compound	case	functional	remark	result
SiH2Br2 adsorbed on Mo(111)	-	r²SCAN+rVV10//rev-vdW-DF2	the same calculation in rev-vdW-DF2 missed its lab check; some starts fell apart, so it may be short-lived	adsorption energy (negative values indicate binding) -1.02 eV; formation energy relative to HBr(g), SiH$_{4}$(g) and H$_{2}$(g) -2.61 eV
α-quartz SiO$_{2}$(0001) with 9.7 F per nm² and adsorbed NH$_{3}$	molecular adsorbate, areal density 0.70 nm⁻²	HSE06-D3//r²SCAN+rVV10	not checked against measurements	E$_{ads}$ (negative for stable adsorption) -0.62 eV